Computed values

[DFT-r2SCAN] rhombohedral perovskite lanthanum aluminate, magnesium atom occupying an aluminum lattice site paired with a fluorine atom occupying an oxygen lattice site, charge 0 (remark: such values missed their lab check, which had only other elements): initial-state La 3d binding-energy shift from the perfect crystal (one atom 2.8 Å from the defect's centre) = 0.16 eV, initial-state La 3d binding-energy shift from the perfect crystal (mean over 2 atoms 2.9 Å from the defect's centre) = 0.04 eV, initial-state Al 2p binding-energy shift from the perfect crystal (one atom 2.9 Å from the defect's centre) = 0.28 eV, initial-state La 3d binding-energy shift from the perfect crystal (one atom 3.0 Å from the defect's centre) = -0.05 eV, initial-state Al 2p binding-energy shift from the perfect crystal (one atom 4.8 Å from the defect's centre) = -0.20 eV